Calculated properties

ωB97M-V//ωB97X-D3(BJ) predicts that anion fragmentation (TiF(OH)⁻ → TiF + OH⁻, gas phase) (remark: not checked against measurements) has an E_diss at 0 K of 4.26 eV. ωB97M-V//ωB97X-D3(BJ) gives the gas-phase dissociation GaF3(py)⁺ (in loosely held pieces) → GaF3 + pyridine⁺ (py: pyridine) (remark: not checked against measurements) an E_diss at 0 K of 0.29 eV. ωB97M-V//ωB97X-D3(BJ) gives the gas-phase dissociation InMe3(OMe2)⁺ → InMe3 + Me2O⁺ (remark: not checked against measurements) an E_diss at 0 K of 2.81 eV. ωB97M-V//ωB97X-D3(BJ) predicts that the gas-phase dissociation OiPr⁺ (rearranged) → MeCHO + CH3⁺ (parent molecule: isopropoxyl radical) (remark: not checked against measurements) has an E_diss at 0 K of 4.47 eV. ωB97M-V//ωB97X-D3(BJ) predicts that TaOF⁺ → F⁺ + TaO in the gas phase (remark: not checked against measurements) has an E_diss at 0 K of 15.10 eV. ωB97M-V//ωB97X-D3(BJ) predicts that the gas-phase dissociation SnCl2⁻ → SnCl⁻ + Cl (remark: not checked against measurements) has an E_diss at 0 K of 4.21 eV. ωB97M-V//ωB97X-D3(BJ) predicts that the neutral loss of HfH3 from rearranged gaseous HfH3Cl⁺ yielding Cl⁺ (remark: not checked against measurements) has an E_diss at 0 K of 9.54 eV. ωB97M-V//ωB97X-D3(BJ) gives the gas-phase reaction SnF4(CO)⁻ (weakly bound complex) → SnF3(CO) + F⁻ (remark: not checked against measurements) an E_diss at 0 K of 3.65 eV. ωB97M-V//ωB97X-D3(BJ) gives the gas-phase dissociation Mo(O2CH)⁺ → Mo + O2CH⁺ (rearranged) (remark: not checked against measurements) an E_diss at 0 K of 4.53 eV. ωB97M-V//ωB97X-D3(BJ) gives the gas-phase dissociation TiCp2Cl⁺ → TiCp2 + Cl⁺ (remark: not checked against measurements) an E_diss at 0 K of 10.31 eV. ωB97M-V//ωB97X-D3(BJ) predicts that the gas-phase dissociation IrCp(NH3)⁻ (rearranged) → Ir(NH3)⁻ (as loosely held pieces) + Cp (remark: not checked against measurements) has an E_diss at 0 K of 2.95 eV. ωB97M-V//ωB97X-D3(BJ) predicts that the gas-phase reaction CH3Br⁻ (weakly bound complex) → CH2Br + H⁻ (remark: not checked against measurements) has an E_diss at 0 K of 3.96 eV. ωB97M-V//ωB97X-D3(BJ) gives the gas-phase dissociation InH3(SMe2)⁺ (in loosely held pieces) → InH3 + Me2S⁺ (remark: not checked against measurements; DFT may falsely share the charge between the ion's pieces) an E_diss at 0 K of 0.94 eV. ωB97M-V//ωB97X-D3(BJ) predicts that the gas-phase dissociation Ru(CO)3(tBu-dad)⁺ → Ru(CO)2(tBu-dad)⁺ + CO (tBu-dad: 1,4-di-tert-butyl-1,4-diazabutadiene) (remark: not checked against measurements; far from the other functionals) has an E_diss at 0 K of 0.95 eV. ωB97M-V//ωB97X-D3(BJ) gives the gas-phase dissociation Sn(OH)(dmap)⁺ → Sn(dmap) + OH⁺ (dmap: 1-dimethylamino-2-propoxo) (remark: not checked against measurements) an E_diss at 0 K of 9.30 eV. ωB97M-V//ωB97X-D3(BJ) predicts that the gas-phase dissociation SiMe2Cl2⁺ → SiMe2Cl⁺ + Cl (remark: not checked against measurements) has an E_diss at 0 K of 1.37 eV. ωB97M-V//ωB97X-D3(BJ) predicts that TeCl3⁺ → Cl⁺ + TeCl2 in the gas phase (remark: not checked against measurements) has an E_diss at 0 K of 6.75 eV. ωB97M-V//ωB97X-D3(BJ) gives loss of H⁻ from gaseous PH(NH2)⁻ to give P(NH2) (remark: not checked against measurements; a ground state's spin is unsure) an E_diss at 0 K of 3.06 eV. ωB97M-V//ωB97X-D3(BJ) gives the gas-phase dissociation SiH3(OSiMe3)⁺ → SiH3⁺ + OSiMe3 (remark: not checked against measurements) an E_diss at 0 K of 4.15 eV. ωB97M-V//ωB97X-D3(BJ) predicts that AlH2⁺ → H⁺ + AlH in the gas phase (remark: not checked against measurements) has an E_diss at 0 K of 8.41 eV. ωB97M-V//ωB97X-D3(BJ) predicts that the gas-phase dissociation WBr6⁺ (rearranged) → WBr5⁺ + Br (remark: not checked against measurements) has an E_diss at 0 K of 0.99 eV. ωB97M-V//ωB97X-D3(BJ) predicts that the gas-phase dissociation Si(OMe)3(OiPr)⁺ → Si(OMe)2(OiPr) + OCH3⁺ (rearranged) (remark: not checked against measurements) has an E_diss at 0 K of 3.24 eV. ωB97M-V//ωB97X-D3(BJ) gives the breakup of the free negative ion WHCl5⁻ into WHCl4⁻ and Cl fragments (remark: not checked against measurements; far from the other functionals) an E_diss at 0 K of 2.80 eV. ωB97M-V//ωB97X-D3(BJ) predicts that loss of O⁻ from gaseous SiOCl(OH)⁻ to give SiCl(OH) (remark: not checked against measurements) has an E_diss at 0 K of 5.10 eV. ωB97M-V//ωB97X-D3(BJ) predicts that I loss from BiI2⁺ to give BiI⁺ in the gas phase (remark: not checked against measurements) has an E_diss at 0 K of 1.62 eV. ωB97M-V//ωB97X-D3(BJ) predicts that the gas-phase dissociation NiF(OH)⁺ → NiF + OH⁺ (remark: not checked against measurements) has an E_diss at 0 K of 5.95 eV. ωB97M-V//ωB97X-D3(BJ) gives the gas-phase dissociation W(NH3)⁻ (in loosely held pieces) → W⁻ + NH3 (remark: not checked against measurements) an E_diss at 0 K of 0.23 eV. ωB97M-V//ωB97X-D3(BJ) gives the gas-phase dissociation GeF(OH)3⁺ → Ge(OH)3⁺ + F (remark: not checked against measurements) an E_diss at 0 K of 1.74 eV. ωB97M-V//ωB97X-D3(BJ) predicts that the gas-phase dissociation GaCl3(SMe2)⁻ (in loosely held pieces) → GaCl2(SMe2) + Cl⁻ (remark: not checked against measurements) has an E_diss at 0 K of 1.92 eV. ωB97M-V//ωB97X-D3(BJ) predicts that the gas-phase dissociation SeH(tBu)⁺ → Se(tBu)⁺ + H (remark: not checked against measurements) has an E_diss at 0 K of 3.11 eV. ωB97M-V//ωB97X-D3(BJ) gives the dissociation of Ir(NH2)⁻ into Ir⁻ and NH2 in the gas phase (remark: not checked against measurements) an E_diss at 0 K of 2.60 eV. ωB97M-V//ωB97X-D3(BJ) gives the gas-phase dissociation Ta(OEt)⁻ → Ta⁻ + OEt (remark: not checked against measurements; an atom's spin-orbit lowering may be too small; a structure keeps a stray imaginary mode) an E_diss at 0 K of 4.72 eV.